First-principles data

niobium iron aluminum carbide (Nb3FeAl2C) [No. 227] by PBE -> volume per atom 14.1 Å^3/atom
NiGa2S4 [C2/m], +1.5% uniaxial strain along [010] by TPSS -> largest atomic spin magnetic moment 1.233 μB
indium gallium aluminum nitride (InGa6AlN8) [No. 6], +1% biaxial strain in the (010) plane, other dimensions held by PBEsol -> calculated E_g 1.31 eV
cadmium tin sulfide (Cd4SnS6) [No. 9] by PBE -> average electron effective mass 0.17 m_0
barium strontium titanium oxide (Ba2SrTi3O9) [No. 65], at 16 GPa by CHGNet 0.3.0 (machine-learned potential) -> volume per atom 11.9 Å^3/atom
Mn2O3 [Ia-3], +1.5% uniaxial strain along [001] by PBEsol -> ρ 5.053 g/cm³, mean nearest-neighbour (NN) spacing 1.918 angstrom, minimum first-shell distance around Mn 1.911 angstrom, maximum distance from Mn to its first-shell neighbors 2.238 angstrom, mean transverse strain ε_trans -0.512 % [experiment: unstrained Mn2O3 (bixbyite, Ia-3): density 5.027 g/cm³ (X-ray density from cell volume, diffraction)]
ZrCo2 intermetallic [No. 227] by r2SCAN -> lowest Γ-point phonon frequency excluding acoustic modes (imaginary reported as negative) 114.2 cm^-1
MgZnO2 [P3m1], -0.75% uniaxial strain along [11-20] by PBE -> length of lattice vector a 3.298 angstrom, unit-cell edge length c 15.69 angstrom, ρ 4.121 g/cm³, mean nearest-neighbour (NN) spacing 1.994 angstrom, minimum first-shell distance around Mg 1.980 angstrom, maximum distance from Mg to its first-shell neighbors 2.002 angstrom
silver tantalum oxide (Ag2Ta4O11) [No. 167] by MACE-MPA-0 (machine-learned potential) -> volume per atom 12.5 Å^3/atom
nickel zinc germanide (NiZnGe2) [No. 164] by PBEsol -> D(E_F) 0.399 states/eV per atom, mean Fermi velocity ⟨v_F⟩ 8.008 10⁵ m/s, isotropic shear modulus μ (Hill approximation) 40.78 GPa, aggregate Young's modulus Y (VRH) 107.8 GPa, c11 154.4 GPa, c12 92.48 GPa
LaMnZn2 [P4/mmm], -2% uniaxial strain along [100] by CHGNet 0.3.0 (machine-learned potential) -> volume per atom 20.1 Å^3/atom
SnGeBi2Te5 [R3m] by LDA (VWN) -> calculated E_g 0.22 eV